{"formula": "reaction SiH3CH3* → CH3* + SiH3* on Ni/Si-terminated NiSi(111) precovered with 1.9 (EtCp) per nm²", "case": "in-plane cell area 1.54 nm²", "xc": "RPBE//rev-vdW-DF2", "remark": "only an estimate, as no saddle converged", "reverse reaction barrier with respect to separately adsorbed products [eV]": 2.39, "saddle-point energy with respect to the gaseous reactant [eV]": 1.51}
{"formula": "am-InGaZnO4", "case": "Ga atom (with a share of the trapped electrons; neighbours O at 1.94, 1.95 and 1.97 Å; nearest metal Zn at 2.44 Å; 1.47 Å from the defect) at an O vacancy with one H 3.4 Å away (charge -1; as H on metal; the missing O was bonded to 3 In and 1 Ga; the metals nearest to the vacant site are Ga at 1.5 Å, Zn at 1.9 Å, Ga at 2.2 Å, Zn at 3.2 Å and Ga at 3.3 Å)", "xc": "LAK on r²SCAN geometries", "remark": "such values missed their lab check; a learned potential made the glass; metals trap two of the electrons, and in HSE06 such forms are almost never as stable as charge +1; the sign means little, as η is near 1", "⁷¹Ga C_Q [MHz]": 16.2, "quadrupolar asymmetry": 0.95}
{"formula": "Ir(CH2CHCH)(CO)3* → Ir(CO)3* + CH2CHCH* on Ir(211)", "xc": "rev-vdW-DF2", "remark": "this method missed its lab check", "E_TS − E_IS, with the adsorbed reactant as initial state [eV]": 0.24}
{"formula": "gas-phase ligand exchange Sc(acac)3 + BH3 → ScH(acac)2 + BH2OC(CH3)(CHC(CH3)(O))", "case": "acac: acetylacetonate", "xc": "PBE0-D3(BJ)//ωB97X-D3(BJ)", "remark": "not checked against measurements", "ΔH_r(T = 298 K) [kJ mol⁻¹]": 63.7}
{"formula": "alpha-AlF3", "sg": "R-3c", "case": "Br-for-F substitution", "xc": "G0W0 from r²SCAN + r²SCAN relaxation energies", "remark": "the host's gap may be too narrow; not converged with the cell's size; not checked against measurements", "donor level (0/1+) above E_v [eV]": 5.04}
{"formula": "zinc-blende GaP", "sg": "F-43m", "case": "interstitial Zn, in the lowest form on its migration path", "xc": "r²SCAN", "remark": "not checked against measurements", "principal value of the isotropic elastic dipole tensor, P, for q = +2 and E_F = E_VBM (positive = expansive) [eV]": 9.3}
{"formula": "an extra Sn atom in amorphous TiO2", "case": "charge +4, mean over cells' lowest sites", "xc": "r²SCAN", "remark": "this method missed its lab check; a learned potential made the glass", "nearest-neighbor distance of Sn [angstrom]": 2.00}
{"formula": "monoclinic ZrO2(001) hydroxylated to 7.5 bridged OH groups/nm²", "case": "surface Zr atom (bonded to 6 O, and to O of the adsorbate; 1.1 Å below the adsorbate-free surface's top heavy atom) beside the adsorbed product of the step O-HfCl3* + H2O → O-HfCl2(OH)* + HCl (earlier: HfCl4 binds at O-H and loses Cl as HCl), surface coverage 0.93 nm⁻²", "xc": "HSE06 ΔSCF on r²SCAN+rVV10 geometries", "remark": "its lab check passed, but had no case like this; its calibration, in a metal, may not carry over; the product may have lower forms; less sure for a transition metal in a compound", "Zr 3d5/2 core-level binding energy (CLBE, from the surface's pre-adsorption vacuum level, aligned to one measured peak) [eV]": 186.94}
{"formula": "GaN(0001), with three Cl for every four top Ga atoms", "case": "recoil ejection of Cl from the surface, kick along the outward normal to the Cl atom, which has 1 Cl-Ga bond to the surface and is outermost, 1.05 nm² cell at 0 K", "xc": "r²SCAN molecular dynamics", "remark": "not checked against measurements; from the kinematics of one elastic head-on hit from behind, so not a sputtering threshold", "minimum He ion energy needed to transfer the threshold recoil energy [eV]": 12.3, "minimum Ne ion energy needed to transfer the threshold recoil energy [eV]": 4.83, "minimum Ar ion energy needed to transfer the threshold recoil energy [eV]": 4.48, "minimum Kr ion energy needed to transfer the threshold recoil energy [eV]": 5.35, "minimum Xe ion energy needed to transfer the threshold recoil energy [eV]": 6.67, "knock-on threshold (incident electron energy) [keV]": 67.7}
{"formula": "HfZrO4", "sg": "Pc", "case": "Mg-vacancy pair (Mg_Hf–V_O), O site, CN = 2 Hf + 2 Zr, ⟨d⟩ = 2.19 Å, M = 1 μB (q = -1) and 0 μB (q = -2), metastable geometry for q = -1", "xc": "HSE", "remark": "the host also self-traps holes; such values missed their lab check", "FWHM at 0 K of the luminescence from hole capture by a centre of charge -2 [eV]": 0.49}
{"formula": "antipolar orthorhombic Pbca HfO2 with cation fractions of 6.25% silicon and 6.25% cerium", "case": "zero stress, one Hf28Si2Ce2O64 special quasirandom structure (SQS)", "xc": "r²SCAN", "remark": "not checked against measurements", "minimum pseudocubic lattice parameter [angstrom]": 5.027, "middle pseudocubic lattice parameter [angstrom]": 5.091, "longest cell edge in the pseudocubic setting [angstrom]": 5.233}
{"formula": "non-crystalline In–Ga–Zn oxide with [In]:[Ga]:[Zn] = 10:1:1", "case": "O atom (bonded to 4 In; 2.72 Å from the defect) at an O vacancy (charge +2; the missing O was bonded to 4 In; nearest metals In at 2.1 Å, In at 2.4 Å, In at 2.4 Å, In at 2.7 Å and In at 3.6 Å)", "xc": "r²SCAN", "remark": "such values missed their lab check; a learned potential made the glass; the sign means little, as η is near 1", "¹⁷O quadrupole coupling constant (C_Q) [MHz]": 2.30, "quadrupolar asymmetry": 0.97}
{"formula": "reaction NiCl2* + H* → NiCl* + HCl* on Al-terminated Ni2Al3(10-11)", "xc": "harmonic transition-state theory on optB88-vdW//rev-vdW-DF2", "remark": "the same calculation in rev-vdW-DF2 missed its lab check on barriers; the saddle is only one stage's, and another may be higher; DFT didn't follow the whole path", "log10 of the forward rate coefficient in s⁻¹ per surface site at 200 °C, for unit coverages of the reactants": -9.6, "log10 of the forward rate coefficient in s⁻¹ per surface site at 300 °C, for unit coverages of the reactants": -5.4, "log10 of the forward rate coefficient in s⁻¹ per surface site at 400 °C, for unit coverages of the reactants": -2.6, "log10 of the reverse rate constant in s⁻¹ at 300 °C, per site at unit coverages": 11.6}
{"formula": "Mn substituting for Al at the coincidence interface of RuAl(110) with O-terminated α-quartz SiO2(0001)", "case": "most stable site, one solute atom per 1.26 nm², matched at 10:6 surface cells, rotated by 0°, SiO2 strained by 1.1% and -1%", "xc": "r²SCAN", "remark": "an idealized interface, with no sites tried inside the SiO2; the partner has distorted; the host has moments that may be an artifact; the interface was relaxed in a higher electronic state", "minimum Mn-O distance from the solute [angstrom]": 2.13, "minimum Mn-Ru distance from the solute [angstrom]": 2.60, "minimum Mn-Al distance from the solute [angstrom]": 2.88, "Mn solute charge from Bader analysis [e]": 1.04, "local magnetic moment of the Mn solute from Hirshfeld analysis [Bohr magnetons]": 4.13, "Voronoi polyhedral volume of the Mn solute atom [Å^3]": 16.4}
{"formula": "polar Pca2₁ phase of ZrO2 doped with N on 3.12% of anion sites and compensated by vacancies on 1.56% of O sites", "case": "(001) film at 0% biaxial strain, Zr32O61N2 cell, lowest unconstrained path found for polarization reversal in 32 formula units", "xc": "r²SCAN", "remark": "not checked against measurements; its saddle is one of uniform reversal", "polarization switching barrier [meV per formula unit]": 33.0}
{"formula": "MgZn7Se8", "sg": "F-43m", "case": "Nb-for-Zn substitution, ordered-alloy cell, site 4b, Se coordination number 4, mean interatomic distance to these Se atoms 2.47 Å", "xc": "r²SCAN", "Bader charge of the Nb atom in charge state +3 [e]": 1.78, "Bader charge of the Nb atom in charge state +2 [e]": 1.65, "Bader charge of the Nb atom in charge state +1 [e]": 1.46}
{"formula": "monoclinic HfO2", "sg": "P21/c", "case": "F-Nb pair (F_O–Nb_Hf), lowest-energy configuration for each charge state", "xc": "HSE", "remark": "the supercell may bias an open shell's anisotropy; not checked against measurements", "(+1/0) charge transition level above the VBM at -1.5% hydrostatic volume change [eV]": 4.157, "(+1/0) charge transition level above the VBM at +1.5% hydrostatic volume change [eV]": 4.034, "ε(+1/0) − E_VBM at -2% biaxial (001) strain [eV]": 4.204, "ε(+1/0) − E_VBM at +2% biaxial (001) strain [eV]": 4.005, "CTL (+1/0) referenced to the valence band edge at -1% strain, uniaxial loading along [100] [eV]": 4.136, "CTL (+1/0) referenced to the valence band edge at +1% strain, uniaxial loading along [100] [eV]": 4.037}
{"formula": "reaction AlH(hfac)* → AlH* + hfac* on Al/Cu-terminated θ-CuAl2(101)", "case": "hfac: hexafluoroacetylacetonate", "xc": "harmonic transition-state theory on r²SCAN+rVV10//rev-vdW-DF2", "remark": "the same calculation in rev-vdW-DF2 missed its lab check on barriers; the saddle has no imaginary mode on a rigid slab", "log10 of the forward rate constant in s⁻¹ at 200 °C": -1.2, "log10 of the forward rate constant in s⁻¹ at 300 °C": 1.4, "log10 of the forward rate constant in s⁻¹ at 400 °C": 3.2}
{"formula": "homogeneous gas-phase protolytic reaction between GeCl(OCH3)3 and CH3OH producing Ge(OCH3)4 and HCl", "xc": "r²SCAN-D4//ωB97X-D3(BJ)", "remark": "the same calculation in ωB97M-V missed its lab check on activation energies", "H(TS) − H(separated reactants) at 298 K on the singlet (S = 0) surface [kJ mol⁻¹]": 38.7}
{"formula": "α-quartz SiO2(10-10) with 7.6 vicinal silanols per nm² and adsorbed BCl3", "case": "0.76 intact molecules per nm²", "xc": "HSE06-D3//r²SCAN+rVV10", "remark": "the same calculation in r2SCAN+rVV10 missed its lab check", "adsorption energy, defined as E(adsorbate/surface) − E(surface) − E(free adsorbate) [eV]": -0.75}
{"formula": "otherwise bare Si0.5Ge0.5(001)-2×1 surface, biaxially strained by −2.0% to match the in-plane lattice of Si", "case": "reaction SbH* → Sb* + H* (decomposition of an adsorbed fragment; the group's H moves to a surface Ge atom that is bonded to its site) bridging neighbouring atoms of two dimers in one row (Si and Si), A = 2.36 nm² per surface cell", "xc": "r²SCAN+rVV10", "remark": "one random arrangement of the alloy; the reference surface relaxed to a lower form", "H-Ge bond length of the newly formed bond in the product [angstrom]": 1.54}
{"formula": "diamond cubic Si", "case": "C-In pair (C_Si–In_Si), charge 0, spin 1/2, about Cs symmetry, nucleus: Si with 4 Si at 2.36 Å, 3.78 Å from the atom with the most spin, mean of 2 alike, the higher in isotropic coupling's size of 2 such", "xc": "HSE", "remark": "the cell is far too small for this state", "Voronoi spin population of the atom [electrons]": 0.025, "l = 0 projected spin population in the atom's PAW sphere [electrons]": 0.001, "spin-up minus spin-down p occupation in the atom's PAW sphere [electrons]": 0.011, "N_d↑ − N_d↓ in the atom's PAW sphere [electrons]": 0.001}
{"formula": "ZnSnO3 in non-crystalline form", "case": "reaction Sn-O + H2O → Sn-OH + H-O of one molecule with one Sn-O bond, one representative bond of length 2.13 Å between the attacked Sn (bound to 6 O) and the departing O (bound to 1 Zn and 2 Sn, at 102° and 134° to the bond)", "xc": "PBE0-D3(BJ) on r²SCAN+rVV10 geometries", "remark": "the same calculation in r2SCAN+rVV10 missed its lab check on reaction energies; a learned potential made the glass; other bonds change too; the search is unsure in glasses with a metal; the molecule falls apart with no barrier; the attacked bond doesn't fully break", "reaction energy relative to the gas-phase molecule and the pristine glass (negative = exothermic) [eV]": 1.25}
{"formula": "the reaction AlH3(N(CH3)3)* → AlH2(N(CH3)3)* + H* on Al-terminated Al3Ti(110) precovered with 17.9 Ti per nm²", "case": "1.4 nm² cell", "xc": "harmonic transition-state theory on rev-vdW-DF2", "remark": "this method missed its lab check on clean surfaces' barriers; the program warned about an electronic state; an adsorbed state may be short-lived; it may split as it lands; the surface itself rearranges; may be too fast, as any rise to the separated fragments isn't counted", "log10 of the forward rate constant in s⁻¹ at 200 °C": 12.8, "log10 of the forward rate constant in s⁻¹ at 300 °C": 12.9, "log10 of the forward rate constant in s⁻¹ at 400 °C": 12.9}
{"formula": "w-AlN", "case": "Li-S pair (Li_Al–S_N), charge -1, atom: Al with 3 N at 1.86 to 1.87 Å and 1 S at 2.18 Å, 2.2 Å from the defect", "xc": "r²SCAN", "ground-state Bader charge of Al [e]": 2.37, "Bader charge difference Δq of Al (defective minus pristine crystal) [e]": -0.03}
{"formula": "1T-HfS2", "sg": "P-3m1", "case": "Si on S's site", "xc": "r²SCAN+rVV10", "remark": "this charge state isn't settled", "nearest-neighbour Si–S distance, charge state +4 [angstrom]": 2.15, "off-center distance of the Si dopant, charge state +4 [angstrom]": 1.98, "nearest-neighbour Si–S distance, charge state +3 [angstrom]": 2.19, "off-center distance of the Si dopant, charge state +3 [angstrom]": 1.95, "nearest-neighbour Si–Hf distance, charge state 0 [angstrom]": 2.73, "off-center distance of the Si dopant, charge state 0 [angstrom]": 0.31}
{"formula": "splitting of chemisorbed MoOI2 into adsorbed MoI2 and an oxygen adatom on Si-terminated Mo5Si3(110)", "xc": "harmonic transition-state theory on optB88-vdW//rev-vdW-DF2", "remark": "the same calculation in rev-vdW-DF2 missed its lab check on barriers; the saddle has no imaginary mode on a rigid slab", "log10 of the forward rate constant in s⁻¹ at 200 °C": 10.2, "log10 of the forward rate constant in s⁻¹ at 300 °C": 10.7, "log10 of the forward rate constant in s⁻¹ at 400 °C": 11.1, "log10 of the reverse rate constant in s⁻¹ at 300 °C, per site at unit coverages": 3.7}
{"formula": "gaseous MoBr", "case": "name: molybdenum monobromide", "xc": "binary-encounter-Bethe (BEB) theory on G0W0 levels//ωB97X-D3(BJ)", "remark": "not checked against measurements", "peak total electron-impact ionisation cross-section [Å²]": 11.7, "electron energy E_max at peak ionization cross section [eV]": 58}
{"formula": "Mo2C (010)", "sg": "Pbcn", "case": "ζ-Fe2N-type structure, axes a < c < b, 18.2 Å slab, relaxed in the 1×1 cell, cut between atomic planes 1.54 Å apart, with Mo and C outermost on both sides, for the C atom 1.48 Å below the outermost atom", "xc": "r²SCAN", "remark": "r2SCAN probably overstates the clean faces' magnetism", "atomic displacement along the outward surface normal from the bulk-truncated position [angstrom]": 0.05, "displacement parallel to the surface from the ideal bulk site [angstrom]": 0.00, "QTAIM atomic charge [e]": -1.55, "nearest C–Mo separation [angstrom]": 2.031}
{"formula": "N substituting for O near the a-Al2O3/a-InGaZnO4 interface", "case": "site in the amorphous InGaZnO4 film, 2.7 Å off interface 2, bonds to 1 gallium, 2 indium and 1 zinc", "xc": "TASK", "remark": "one site in one model; a metastable level in HSE06; the defect moves or rebonds away from this site; a nearby site is lower; a lower state of another sort isn't counted; includes a wider rearrangement of the stack; not converged with the cell's size; an unsure charge correction; the same calculation in HSE06 missed its lab check", "(+4/+3) charge transition level above the VBM of amorphous InGaZnO4 [eV]": 1.13}
{"formula": "zinc blende Al0.67Sc0.33N co-doped with 4.17% Mg and 4.17% Ti on the cation sites", "case": "zero stress, one Al28Sc16Ti2Mg2N48 special quasirandom structure (SQS)", "xc": "r²SCAN", "remark": "not checked against measurements", "E − E_wz [meV per formula unit]": 113.5}
{"formula": "formation of neutral [Sr(C2H4NO2)(OH)(H2O)6] and H⁺ from the [Sr(C2H4NO2)(H2O)7]⁺ cation in water", "case": "ligand, in any protonation state: glycinate", "xc": "ωB97M-V/SMD//B3LYP-D4 with 12 explicit outer waters", "remark": "this method missed its lab check; the method's mean absolute error on like measurements is 1.6 log units", "acid dissociation constant (pKa) at 25 °C": 9.8, "Δ_rG° at 25 °C [kJ mol⁻¹]": 55.7}